- trigonal KCu9 (P-3): r2SCAN+rVV10 D_calc 6.16 g/cm^3, energy above the convex hull of competing phases 81 meV/atom, cohesive energy per atom 3.73 eV/atom, density of states at the Fermi level 0.31 per eV per atom
- orthorhombic MnCoGe, (201)-oriented surface: r²SCAN specific surface energy 1.6 J m-2
- monoclinic LiSr2Zn2GaN4 (Cm), (010)-oriented surface: the study of adsorption in HSE06+D4 (starting from r2SCAN's structures) E_ads(H) from HSE06+D4 -1.47 eV
- BiCuO2 (P21/m): r2SCAN+U E_f -1.0 eV/atom
- rhombohedral KYCdSeS2 (R3m): r2SCAN+rVV10 E_f -1.7 eV/atom
- orthorhombic Cs2Ir2PtGe3 (Cmcm): r²SCAN mean atomic volume 26 Å^3/atom
- HfSnO4 (Cmmm): r²SCAN D_calc 8.09 g/cm^3, energy above the convex hull of competing phases 26 meV/atom, cohesive energy per atom 6.31 eV/atom
- MgZn3Se4 (I-42m): r²SCAN ion-clamped dielectric constant (r²SCAN) 5.76
- hexagonal ZrIrBe (P-62m), (10-11)-oriented surface: r²SCAN specific surface energy 2.4 J m-2
- cubic V8O7 (Fm-3m): r²SCAN D_calc 5.66 g/cm^3, energy above the convex hull of competing phases 61 meV/atom, cohesive energy per atom 5.86 eV/atom
- BiPtTe (Pca21): r²SCAN E_f -0.4 eV/atom
- orthorhombic BaTeI (Immm): an optimally tuned hybrid (PBE-based) tuned SR EXX fraction 36.3 %, quadratic spread of the Wannier function used to tune the functional 3.19 Å²
- MoN2 (P-6m2), (0001) surface: r²SCAN work function φ 6.7 eV
- triclinic Mg2S2Cl3 (P-1): HSE calculated band gap 3.3 eV
- Mn4Pt5 (I4/mmm): DFT-LDA net magnetization 0.0 μB per atom
- orthorhombic In2SbAs (P212121): r2SCAN+rVV10 E_f -0.2 eV/atom